First-principles data

monolayer SnS stacked on monolayer Mo0.5W0.5S2 by r2SCAN+rVV10 → binding energy per unit area 19.3 meV Å⁻², d_interlayer 3.33 Å, interface dipole energy -0.118 eV
monolayer MoSe2 stacked on monolayer MoSSe by r2SCAN+rVV10 → binding energy per unit area 17.4 meV Å⁻², d_interlayer 3.55 Å, interface dipole energy 0.00516 eV
monolayer Sb2Te3 stacked on monolayer HfNBr by r2SCAN+rVV10 → binding energy per unit area 13.7 meV Å⁻², d_interlayer 3.63 Å, interface dipole energy 0.0724 eV
MoS2 on HfNBr by r2SCAN+rVV10 → binding energy per unit area 15.8 meV Å⁻², d_interlayer 3.45 Å, interface dipole energy 0.0899 eV